Computed values

Q: What does EAM (force field) give for orthorhombic WPd₂ (Immm) (remark: without LO-TO splitting)?
A: The top zone-centre optical mode is 166 cm-1.

Q: What does vdW-DF3-opt1 give for monoclinic BSH (P2₁/m) (remark: without LO-TO splitting)?
A: The top zone-centre optical mode is 2575 cm-1.